First-principles data

chalcopyrite AgInSe2 (I-42d) / r2SCAN / aa component of the lattice thermal conductivity tensor at 300 K (BTE with r2SCAN force constants): 0.84 W/mK / r2SCAN lattice thermal conductivity κ_L in the b direction at 300 K from the phonon Boltzmann equation: 0.84 W/mK / κ_ph ∥ c (300 K, BTE, r2SCAN): 0.85 W/mK / cutoff MFP giving half of the total lattice thermal conductivity at 300 K by the BTE with the r2SCAN meta-GGA: 25.5 nm / κ_L (avg., isotopically pure, 300 K, r2SCAN-BTE): 0.85 W/mK / r2SCAN BTE 4ph share of heat-carrying phonon scattering at T = 300 K: 39.7 %; vs observed: thermal conductivity = 3 W/(m K) (298 K)
Pt2CsS3 (R-3m) / r2SCAN / aa component of the lattice thermal conductivity tensor at 300 K (BTE with r2SCAN force constants): 3.74 W/mK / r2SCAN lattice thermal conductivity κ_L in the b direction at 300 K from the phonon Boltzmann equation: 3.74 W/mK / κ_ph ∥ c (300 K, BTE, r2SCAN): 0.50 W/mK / cutoff MFP giving half of the total lattice thermal conductivity at 300 K by the BTE with the r2SCAN meta-GGA: 17.8 nm / κ_L (avg., isotopically pure, 300 K, r2SCAN-BTE): 2.70 W/mK / r2SCAN BTE 4ph share of heat-carrying phonon scattering at T = 300 K: 13.8 %
MgZn3Se4 (I-42m) / r2SCAN / aa component of the lattice thermal conductivity tensor at 300 K (BTE with r2SCAN force constants): 12.94 W/mK / r2SCAN lattice thermal conductivity κ_L in the b direction at 300 K from the phonon Boltzmann equation: 12.94 W/mK / κ_ph ∥ c (300 K, BTE, r2SCAN): 12.88 W/mK / cutoff MFP giving half of the total lattice thermal conductivity at 300 K by the BTE with the r2SCAN meta-GGA: 161.1 nm / κ_L (avg., isotopically pure, 300 K, r2SCAN-BTE): 13.47 W/mK / r2SCAN BTE 4ph share of heat-carrying phonon scattering at T = 300 K: 14.6 %
chalcopyrite silver aluminum sulfide (I-42d) / r2SCAN / aa component of the lattice thermal conductivity tensor at 300 K (BTE with r2SCAN force constants): 1.20 W/mK / r2SCAN lattice thermal conductivity κ_L in the b direction at 300 K from the phonon Boltzmann equation: 1.20 W/mK / κ_ph ∥ c (300 K, BTE, r2SCAN): 1.09 W/mK / cutoff MFP giving half of the total lattice thermal conductivity at 300 K by the BTE with the r2SCAN meta-GGA: 6.9 nm / κ_L (avg., isotopically pure, 300 K, r2SCAN-BTE): 1.17 W/mK / r2SCAN BTE 4ph share of heat-carrying phonon scattering at T = 300 K: 30.9 %